Calculated properties

α-cristobalite SiO2(101) with 2.4 OSiMe3 and 2.4 OH per nm², band of the rock of CH3 bonded to Si (the highest in wavenumber of 3 such; one mode per cell) at the reacting site after the step O-H* + HfCl4 → O-HfCl3* + HCl, 1.6 nm² cell; r2SCAN+rVV10 (remark: such values missed their lab check in r2SCAN+rVV10; one of several forms of this termination; the product may have lower forms); vibrational frequency in the harmonic approximation 891 1/cm; harmonic band position after H → D exchange 736 1/cm
amorphous InGaZnO4 with 6.9 OH per nm², band of the antisymmetric Si-Cl stretch of Cl bonded to Si (3 modes per cell) at the reacting site after the step O-H* + Si2Cl6 → O-Si(SiCl3)Cl2* + HCl (SiCl3 = trichlorosilyl), 1.2 nm² cell; r2SCAN+rVV10 (remark: such values missed their lab check in r2SCAN+rVV10; one small patch, and a learned potential made the glass; the product may have lower forms); ω_harm (intensity-weighted mean) 567 1/cm; harmonic band position after H → D exchange 566 1/cm
bare rutile TiO2(110), band of the Mo-O stretch of O bonded to Mo and Ti (mixed with the symmetric Mo-O stretch of O bonded to Mo and two Ti; one mode per cell) at the reacting site after the step MoO2Cl2 → MoO2Cl* + Cl*, 1.1 nm² cell; rev-vdW-DF2 (remark: such values missed their lab check in r2SCAN+rVV10; the product may have lower forms); vibrational frequency in the harmonic approximation 743 1/cm
hydroxylated monoclinic HfO2(-111), with 2.3 terminal OH and 2.3 bridging OH per nm², band of the Ta-O stretch of O bonded to Hf and Ta (one mode per cell) at the reacting site after the step O-H* + TaCl5 → O-TaCl4* + HCl, 1.3 nm² cell; rev-vdW-DF2 (remark: such values missed their lab check in r2SCAN+rVV10; the product may have lower forms); vibrational frequency in the harmonic approximation 781 1/cm
β-Si₃N₄(0001) covered with NH₂ (6.0 nm⁻²) and NH (6.0 nm⁻²), band of the C-C stretch of CH bonded to two C (mixed with the bend of CH bonded to two C; the highest in wavenumber of 3 such; 2 modes per cell) at the reacting site after the step N-H* + SiPh(OMe)3 → N-SiPh(OMe)2* + MeOH, lateral cell size 1.5 nm²; GGA-PBEsol (remark: such values missed their lab check in r2SCAN+rVV10; the product may have lower forms); ω_harm (intensity-weighted mean) 1589 1/cm
Ru(0001), with a quarter layer of O in hcp hollows (2×2), band of the wag of CH2 bonded to C and Ru (mixed with the bend of CH bonded to two C and Pt; one mode per cell) at the reacting site after the step Pt(MeCp)Me3 → C9H15Pt* + H* (Pt(MeCp)Me3 dissociates at a C-H bond of the ring's methyl), 1.0 nm² cell; GGA-PBEsol (remark: such values missed their lab check in r2SCAN+rVV10; the product may have lower forms); vibrational frequency in the harmonic approximation 1036 1/cm
4H-SiC, vacancy–magnesium defect pair (Va_C–Mg_Si), 4H polytype, charge -2, Cs symmetry, local vibrational mode: the highest of 3, mostly of atoms other than the defect's Mg, in a phonon gap; PBEsol at r2SCAN's lattice (remark: its lab check passed, but had no case like this); vibrational frequency in the harmonic approximation 686 1/cm
cubic diamond (C), interstitial carbon (Cᵢ), charge +1, D2 but nearly D2d symmetry, local vibrational mode: the 2nd highest of 2; HSE06 at r2SCAN's lattice; vibrational frequency in the harmonic approximation 1539 1/cm
adsorbate-free Ge(100) with tilted dimers in a p(2×2) arrangement, band of the symmetric Si-C stretch of CH3 bonded to Si (one mode per cell) at the reacting site after the step SiMe3(NMe2) → SiMe3* + NMe2*, lateral cell size 1.3 nm²; GGA-PBEsol (remark: the product may have lower forms); vibrational frequency in the harmonic approximation 607 1/cm
otherwise H-terminated Si(110), band of the Ge-Si stretch of SiH2 bonded to C and Ge (one mode per cell) at the reacting site after the step SiH3CH3(g) → SiH2CH3* + H* (at two bonded surface atoms (bare Ge and bare Ge)), lateral cell size 1.3 nm²; r2SCAN+rVV10 (remark: the product may have lower forms; less sure, as it couples to atoms that were held); vibrational frequency in the harmonic approximation 337 1/cm; harmonic band position after H → D exchange 323 1/cm